Calculated properties

MnNi7 [Fm-3m], Cl at an interstitial site
functional: r2SCAN
binding energy of one added Cl atom: -4.29 eV
volume that one added Cl atom takes up: 21.4 Å³
change of the cell's net moment with one Cl atom added: 0.27 μB

Ba3Mo2O9 [R-3c]
functional: a learned potential, on slabs that it relaxed and DFT didn't
mean surface energy of the equilibrium shape, from slabs that a learned potential relaxed and DFT didn't: 0.61 J/m²
share of the equilibrium shape on its main form of face, from slabs that a learned potential relaxed and DFT didn't: 73 %
flatness of the equilibrium shape, from slabs that a learned potential relaxed and DFT didn't: 1.44
elongation of the equilibrium shape, from slabs that a learned potential relaxed and DFT didn't: 1
sphericity of the equilibrium shape, from slabs that a learned potential relaxed and DFT didn't: 0.874

Ti4CuN2 [Cmcm], neutral N-site vacancy
functional: r2SCAN
change of the net moment by a vacancy: 0.00 μB

cubic perovskite CsCdF3 [Pm-3m]
functional: r2SCAN
formation energy: -2.7 eV/atom